Calculated properties

r2SCAN+rVV10 run on BiK6H2I (#225) finished: volume = 32 Å³ per atom